PET-OMAD-S (machine-learned potential) gives a nanosheet of Pt3S3Te2Se (remark: doubtful: the cell and its end members may not have kept one structure) an E_mix (reference: PtSSe and PtSTe sheets of the same type) of 0.886 meV/atom.
DFT-PBE gives the AgCuCl2(11-20) surface (P3m1) (7.9 Å thick) a calculated Eg of 1.34 eV.
DFT-PBEsol predicts that BaSrCd4P4 (C2/m) (remark: doubtful) has a static dielectric constant of 21.3.
DFT-r2SCAN predicts that the cubic Rb2PtI6(1 1 1) surface (12.9 Å thick) has an ionization energy of 5.72 eV.
DFT-PBE gives the SnSiGe2(11-20) surface (P3m1) (film thickness: 6.2 Å, termination: H) a calculated Eg of 1.77 eV.
MACE-MPA-0+D3(BJ) (machine-learned potential) predicts that a nanosheet of HfZrN2Cl2 (R3m) (2-layer stack) has an energy of cleavage of 0.33 J/m2.
DFT (LDA) predicts that PtNiSi2 (Pmc21) has a formation enthalpy of -0.68 eV/atom.
DFT-r2SCAN gives a neutral Si-on-Ge antisite defect in WGeSi (C2/m) (simulation box of 36 atoms) a mean density of states in a window of roughly ±0.4 eV centred on EF of 0.152 states/eV per atom.